{"compound": "Mn2ThU7N16", "space_group": "Amm2", "system": "temperature: 1200", "method": "PET-OMat", "max(α_a, α_b, α_c) − min(α_a, α_b, α_c) for 300–1200 K (MD, universal ML potential) [ppm/°C]": 5.8}
{"compound": "PtSnGe", "space_group": "F-43m", "system": "temperature: 1200", "method": "PET-MAD", "max(α_a, α_b, α_c) − min(α_a, α_b, α_c) for 300–1200 K (MD, universal ML potential) [ppm/°C]": 0.0}
{"compound": "CsBa11Th4Au24Zn8", "space_group": "P6/mmm", "system": "temperature: 1200", "method": "PET-MAD", "max(α_a, α_b, α_c) − min(α_a, α_b, α_c) for 300–1200 K (MD, universal ML potential) [ppm/°C]": 4.8}
{"compound": "Ni2RhSi6", "space_group": "Immm", "system": "temperature: 1200", "method": "PET-MAD", "max(α_a, α_b, α_c) − min(α_a, α_b, α_c) for 300–1200 K (MD, universal ML potential) [ppm/°C]": 4.3}